Within LAK on r2SCAN geometries, an In atom (bonded to 5 O; to 6 O without the defect; 2.06 Å from the defect) at an O vacancy with one H 2.5 Å away (charge -1; as H on metal; the missing O was bonded to 2 In and 2 Zn; the metals nearest to the vacant site are In at 1.7 Å, Zn at 1.8 Å, In at 2.1 Å, Zn at 2.3 Å and Ga at 3.4 Å) in low-density amorphous InGaZnO4 (5.24 g/cm³) (remark: such values missed their lab check, which had only other elements; a learned potential made the glass; it may ionize in a larger cell; metals trap two of the electrons, and in HSE06 such forms are almost never as stable as charge +1) is found to have a ¹¹⁵In NQCC (C_Q) of -216 MHz. Within HSE06 on r2SCAN geometries, an In atom (bonded to 6 O; 3.95 Å from the defect) at an O vacancy (charge 0; the missing O was bonded to 4 In; nearest metals In at 1.7 Å, In at 2.3 Å, In at 2.6 Å, In at 2.7 Å and Ga at 2.9 Å) in indium gallium oxide (amorphous, 3 In per 1 Ga) (remark: such values missed their lab check, which had only other elements; a learned potential made the glass; it may ionize in a larger cell) is found to have a ¹¹⁵In NQCC (C_Q) of 176 MHz. An In atom (with a share of the trapped electrons; neighbours O at 2.18, 2.18, 2.19 and 2.37 Å; nearest metal Ga at 2.68 Å; 1.85 Å from the defect) at an O vacancy holding one H (charge -1; as H on metal; the missing O was bonded to 1 In, 2 Ga and 1 Zn; nearest metals Ga at 1.8 Å, In at 1.9 Å, Ga at 2.3 Å, Zn at 2.3 Å and Ga at 3.5 Å) in amorphous 3:2:1 indium-gallium-zinc oxide was studied in LAK on r2SCAN geometries (remark: such values missed their lab check, which had only other elements; a learned potential made the glass; metals trap two of the electrons, and in HSE06 such forms are almost never as stable as charge +1), where its ¹¹⁵In NQCC (C_Q) equals -251 MHz and its asymmetry ηQ of the quadrupole coupling tensor equals 0.31. Within r2SCAN, an In atom (bonded to 4 O at 2.01 to 2.08 Å) in amorphous 3:1:1 indium-gallium-zinc oxide (defect-free, melt-quenched sample 8) (remark: such values missed their lab check, which had only other elements; a learned potential made the glass) is found to have a ¹¹⁵In NQCC (C_Q) of -140 MHz and an asymmetry ηQ of the quadrupole coupling tensor of 0.48. An In atom (bonded to 5 O; to 6 O without the defect; 2.23 Å from the defect) at an O vacancy (charge +2; the missing O was bonded to 4 In; nearest metals In at 2.2 Å, In at 2.2 Å, In at 2.4 Å, In at 2.4 Å and In at 3.0 Å) in indium zinc oxide (amorphous, 5 In per 1 Zn) was studied in LAK on r2SCAN geometries (remark: such values missed their lab check, which had only other elements; a learned potential made the glass), where its ¹¹⁵In NQCC (C_Q) equals -260 MHz. An In atom (bonded to 6 O at 2.07 to 2.29 Å) in amorphous 10:1:1 indium-gallium-zinc oxide (defect-free, melt-quenched sample 6) was studied in r2SCAN (remark: such values missed their lab check, which had only other elements; a learned potential made the glass), where its ¹¹⁵In NQCC (C_Q) equals -159 MHz and its asymmetry ηQ of the quadrupole coupling tensor equals 0.60. Within HSE06 on r2SCAN geometries, an In atom (bonded to 6 O at 2.06 to 2.34 Å) (the higher in coupling of 2 such) in glassy In2O3 (defect-free, melt-quenched sample 6) (remark: such values missed their lab check, which had only other elements; a learned potential made the glass) is found to have a ¹¹⁵In NQCC (C_Q) of 191 MHz. An In atom (bonded to 5 O and 1 H; to 6 O without the defect; 1.95 Å from the defect) at an O vacancy holding two H (charge 0; as two H on metals; the missing O was bonded to 4 In; nearest metals In at 2.2 Å, In at 2.2 Å, In at 2.3 Å, In at 2.4 Å and Ga at 3.7 Å) in indium gallium oxide (amorphous, 2 In per 1 Ga) was studied in HSE06 on r2SCAN geometries (remark: such values missed their lab check, which had only other elements; a learned potential made the glass), where its ¹¹⁵In NQCC (C_Q) equals 240 MHz.